Simulation summary

Compound, Case, Method, Remark, Result
amorphous In-Ga-Zn oxide (In:Ga:Zn = 2:3:1), "O atom (neighbours Ga at 1.92 Å (which has 5 O), In at 2.10 Å (3 O), In at 2.25 Å (5 O); 2.56 Å from the defect) at an O vacancy (charge +1; the missing O was bonded to 3 In; nearest metals In at 1.7 Å, In at 2.2 Å, In at 2.3 Å, Ga at 3.1 Å and Zn at 3.4 Å)", LAK on r2SCAN geometries, not checked against measurements; a learned potential made the glass; this form is never the stable one in HSE06, ¹⁷O Fermi contact term -73.0 MHz; principal ¹⁷O HFCC (smallest in magnitude) -56.0 MHz; ¹⁷O hyperfine coupling Ayy (intermediate-magnitude principal value) -56.0 MHz; principal ¹⁷O hyperfine coupling constant of largest magnitude -108 MHz
Si3N4/Si(001), N atom (bonded to 3 Si at 1.69 to 1.85 Å; 3.3 Å from the defect's centre; 2.0 Å into the amorphous Si3N4 from the interface) at interstitial H (charge -1; 1.1 Å into the amorphous Si3N4 from the interface) in a stack, PBEsol ΔSCF on HSE06 geometries, atoms' shifts narrowly missed their lab check; one small model of the interface, "N 1s core-electron binding energy shift (ΔCEBE), zeroed at the interior average of the amorphous Si3N4 film without the defect -1.39 eV; N 1s ΔBE (initial-state part, ref. mean BE inside a-Si3N4 without the defect) -1.27 eV; core-hole screening part of the nitrogen 1s XPS peak shift from the mean position inside the defect-free amorphous Si3N4 layer -0.12 eV"
aqueous cleavage of the Al-O bond of [Al(H2O)5-OH2]³⁺ by water, "3 further explicit waters, in pure water, water exchange", r2SCAN-D4/SMD//B3LYP-D4, this method missed its lab check; continuum solvation is poor at so high a charge, "G_rel of the reactant complex (RC) at 25 °C, with the infinitely separated reactants set to zero -43.3 kJ/mol; Gibbs free energy of activation for Al–O bond cleavage at 25 °C relative to the separated reactants 13.6 kJ/mol; Gibbs free energy of the product complex relative to the separated reactants at 25 °C -38.5 kJ/mol"
amorphous In-Ga-Zn-O (In:Ga:Zn = 3:1:1), "O atom (bonded to 4 In; 3.34 Å from the defect) at an O vacancy (charge 0; the missing O was bonded to 4 In; nearest metals In at 1.9 Å, In at 2.0 Å, In at 2.6 Å, In at 2.6 Å and In at 3.6 Å)", r²SCAN, not checked against measurements; a learned potential made the glass; with the core hole its sign may differ, "initial-state chemical shift of the O 1s binding energy from its mean in the defect-free film -0.05 eV; O 1s binding energy shift without final-state effects, relative to the same atom in the absence of the defect -0.08 eV"